V₄Al₅ in I4/mmm, (001)-oriented surface, 3.5 Å thick film / r²SCAN+rVV10 / density of states within about 0.2 eV of the Fermi level 1.039 states/eV per atom
Sc3Ru2Co in P4/mmm, (110) surface, 8.9 Å film / vdW-DF3-opt1 / density of states within about 0.2 eV of the Fermi level 1.035 states/eV per atom
TiMo₂Al₂ in P4/mbm, (100)-oriented surface, 10.1 Å thick film / r²SCAN+SOC / density of states within about 0.2 eV of the Fermi level 0.636 states/eV per atom
HfAu₅Zn₄ in P4/mmm / r²SCAN / density of states within about 0.2 eV of the Fermi level 0.366 states/eV per atom
V₉Ir in C2/m, (100)-oriented surface, 12.0 Å thick film / r²SCAN / density of states within about 0.2 eV of the Fermi level 1.269 states/eV per atom
HfZrO in P3m1, (11-20)-oriented surface, 4.8 Å thick film / r²SCAN / density of states within about 0.2 eV of the Fermi level 0.738 states/eV per atom
Ni7Al in I4/mmm, (100) surface, 5.2 Å film / r²SCAN+rVV10 / density of states within about 0.2 eV of the Fermi level 1.158 states/eV per atom / spin polarisation near the Fermi level -71.48 % / largest spin moment on one atom 0.854 μB
Ni₄Al, slab model of the (001) surface, about 7 Å thick, with indium in place of the outermost aluminum / vdW-DF-cx / density of states within about 0.2 eV of the Fermi level 1.368 states/eV per atom / spin polarisation near the Fermi level -41.41 % / largest spin moment on one atom 0.301 μB